{"formula": "monoclinic barium bismuthate", "sg": "#12", "case": "neutral Ba vacancy defect (Vac_Ba), Ba-rich", "xc": "DFT-r2SCAN", "formation energy [eV]": 6.71}
{"formula": "zinc metagermanate ilmenite", "case": "neutral Zn vacancy defect (Vac_Zn), Zn-rich", "xc": "DFT-r2SCAN", "formation energy [eV]": 6.82}
{"formula": "chalcopyrite-type CuPN2", "case": "neutral Cu vacancy defect (Vac_Cu), Cu-rich", "xc": "DFT-r2SCAN", "formation energy [eV]": -0.32}
{"formula": "Fe3Al2Si3", "sg": "P-1", "case": "neutral Fe vacancy, site 2i at 0.36 0.03 0.23, Fe-rich", "xc": "DFT-r2SCAN", "formation energy [eV]": 1.78}
{"formula": "monoclinic Pb2CdTeO6", "sg": "#15", "case": "neutral Cd vacancy defect (Vac_Cd), Cd-rich", "xc": "DFT-r2SCAN", "formation energy [eV]": 4.46}
{"formula": "tetragonal GaAlSb2", "sg": "#115", "case": "neutral Ga vacancy defect (Vac_Ga), Ga-rich", "xc": "r2SCAN+rVV10", "formation energy [eV]": 2.74}
{"formula": "β-GaAlO3", "case": "neutral O vacancy defect (Vac_O), site 4i at 0.5 0 0.24, O-rich", "xc": "DFT-r2SCAN", "formation energy [eV]": 4.43}
{"formula": "rhombohedral SiAsTe3", "sg": "#148", "case": "neutral Te vacancy defect (Vac_Te), Te-rich", "xc": "r2SCAN+rVV10", "formation energy [eV]": 1.50}
{"formula": "orthorhombic EuMgSi", "sg": "#62", "case": "neutral Si vacancy defect (Vac_Si), Si-rich", "xc": "DFT-r2SCAN", "formation energy [eV]": 2.18}
{"formula": "tetragonal SrNi4Zn8", "sg": "#139", "case": "neutral Zn vacancy defect (Vac_Zn), site 8i at 0.34 0 0, Zn-rich", "xc": "DFT-r2SCAN", "formation energy [eV]": 0.95}
{"formula": "AlB2-type TiB2", "sg": "P6/mmm", "case": "neutral B vacancy, B-rich", "xc": "DFT-r2SCAN", "formation energy [eV]": 3.40}
{"formula": "CuAu-ordered Ga2SbAs", "sg": "P-4m2", "case": "neutral Sb vacancy, Sb-rich", "xc": "r2SCAN+rVV10", "formation energy [eV]": 2.64}